r2SCAN+rVV10 gives Cd incorporated on the Ca sublattice in monoclinic CaMnF$_{5}$ in #15 (1 out of 4) (remark: not the ground state) a cell spin magnetic moment of 16 μB and a maximum atom-resolved spin moment of 3.406 μB. PBEsol predicts that the (10-10) surface of LaIrSb in P-62m (12.9 Å film) has a mean NN distance of 2.818 Å, a film thickness t from the outermost nuclear positions of 11.59 Å and a closest atom–atom distance of 2.636 Å. PBEsol predicts that P incorporated on the N sublattice in rhombohedral Ag$_{3}$NO$_{3}$Se in #161 (1 out of 4) has an energy of substitution of -1.24 eV. OFR2 predicts that cubic CmAs in #225 has a density of states N(E) averaged over approximately E$_{F}$ ± 0.2 eV of 0.175 states/eV per atom, a mean Fermi velocity ⟨v$_{F}$⟩ of 4.976 10⁵ m/s, a spin polarisation of the electronic states near the Fermi level of 16.61 % and a maximum atom-resolved spin moment of 6.789 μB. LDA gives the (010) surface of In3Al2NP4 in Cm (7.8 Å film) (remark: doubtful: it includes the strain energy of another functional's geometry) a surface energy σ of 0.90 J m⁻². r2SCAN predicts that a neutral native K interstitial in orthorhombic K$_{2}$P$_{3}$ in #70 (40-atom simulation cell) has a largest host-atom relaxation distance of 0.514 Å. PBEsol gives Pt incorporated on the Ir sublattice (next to 8 Ir and 4 Ni) in tetragonal Ir$_{3}$Ni$_{4}$ in #139 (1 out of 15) an energy of substitution of 0.09 eV. HISS gives the (0001) surface of MnNi3 in P63/mmc (4.0 Å film) a magnetic moment per atom of 1.83 μB/atom. r2SCAN predicts that Er2RuAu3Sn2 in P-4m2 has a magnetic moment per atom of 0.83 μB/atom. TM gives Pt incorporated on the Ni sublattice (site 1 of 3) in monoclinic Ni$_{5}$AuAgIn$_{5}$ in #8 (1 out of 15) (remark: doubtful: it includes the strain energy of another functional's geometry) an energy of substitution of -0.50 eV. r2SCAN gives Mn incorporated on the Ti sublattice in tetragonal TiAu$_{2}$ in #139 (1 out of 9) an energy of substitution of 0.55 eV. HSE06 gives monoclinic KH$_{3}$Cu$_{2}$S$_{2}$O$_{10}$ in #12 a theoretical E$_{LUMO}$ − E$_{HOMO}$ of 3.861 eV and a maximum atom-resolved spin moment of 0.777 μB. PET-OMat-S (machine-learned potential) gives rhombohedral CsScS$_{2}$ in #160 (remark: without LO-TO splitting) a top zone-centre optical mode of 307 cm⁻¹. PET-MAD-S 1.6 (machine-learned potential) predicts that orthorhombic TaNb$_{2}$ in #65 has a volume of 18.2 Å³ per atom. MS-B86bl gives the (100) face of tetragonal Pt$_{3}$In in #139 (film thickness 4.1 Å) a workfunction of 4.87 eV. HSE12 gives the (11$\bar{2}$0) face of trigonal Ta$_{2}$Nb$_{2}$CN$_{3}$ in #164 (film thickness 7.7 Å) a density of states N(E) averaged over approximately E$_{F}$ ± 0.2 eV of 0.296 states/eV per atom. LAK gives As incorporated on the Ge sublattice in orthorhombic ScGe (scandium monogermanide) in #63 (x_As = 25%) a density of states N(E) averaged over approximately E$_{F}$ ± 0.4 eV of 0.398 states/eV per atom. BEEF-vdW predicts that Ni incorporated on the Pt sublattice in cubic TaPtCuZn in #216 (1 out of 8) (remark: doubtful: it includes the strain energy of another functional's geometry) has an energy of substitution of 0.83 eV. PBEsol gives the (10-10) surface of Co5Al in P-62m (11.2 Å film) a magnetic moment per atom of 1.22 μB/atom. HISS predicts that the (100) face of tetragonal BaZn$_{2}$InSn in #129 (film thickness 4.6 Å) has a density of states N(E) averaged over approximately E$_{F}$ ± 0.2 eV of 0.487 states/eV per atom. HSE06 predicts that Nb4Ru5Co in C2/m (remark: doubtful: it includes the strain energy of another functional's geometry) has a formation energy per atom of -0.30 eV atom⁻¹. PBEsol predicts that Mn substituting for Pd in NbPd2 in Immm (1 in 18) has a cell parameter a of 2.790 Å, a b lattice parameter of 3.919 Å, a lattice constant c of 8.355 Å, a mean dopant–neighbour distance over the 12 closest atoms of 2.765 Å and a per-atom volume change ΔV/V$_{0}$ of -0.204 %. PBEsol gives the (0001) face of delta-Y$_{4}$Zr$_{3}$O$_{12}$ (film thickness 8.8 Å) a surface energy σ of 0.86 J m⁻². HSE06 predicts that a neutral native Se interstitial in cubic Cs$_{2}$SeCl$_{6}$ (cesium hexachloroselenate) in #225 (36-site supercell, all Δμ = 0 relative to the elemental phases) (remark: doubtful: it includes the strain energy of another functional's geometry) has a formation energy of 1.56 eV. r2SCAN+SOC gives the (100) face of tetragonal TaNbSn in #107 (film thickness 3.5 Å) a surface energy σ of 2.09 J m⁻². r2SCAN+rVV10 predicts that the (010) face of monoclinic LiLa$_{2}$ReO$_{6}$ in #14 (film thickness 5.7 Å) has a theoretical smallest direct gap of 1.679 eV. BEEF-vdW gives a neutral N vacancy (next to 3 Mo and 3 Nb) in monoclinic Nb$_{2}$MoCrN$_{4}$ in #6 (32-atom simulation cell) a density of states N(E) averaged over approximately E$_{F}$ ± 0.4 eV of 0.403 states/eV per atom, a cell spin magnetic moment of 0.068 μB and a maximum atom-resolved spin moment of 2.250 μB. PBEsol+DMFT gives cubic TmNiSb in #216 a maximum PM-phase persistent d-shell moment of 0.029 μB and a maximum equal-time d-shell moment of 0.950 μB. BEEF-vdW gives the (100) surface of Sr4PbSe5 in I4/m (19.6 Å film) (remark: doubtful: it includes the strain energy of another functional's geometry) a surface energy σ of 0.50 J m⁻². HSE06 predicts that tetragonal Ga$_{2}$TeSe$_{4}$ in #87 has a bulk modulus B$_{0}$ of 15 GPa. SevenNet-l3i5 (machine-learned potential) predicts that monoclinic Ni$_{2}$GeSi in #11 has a bulk modulus B$_{0}$ of 163 GPa. HSE06+D3(BJ) gives a nanosheet of rhombohedral VP$_{2}$S$_{6}$ in #146 (2L) a magnetic moment per atom of 0.11 μB/atom.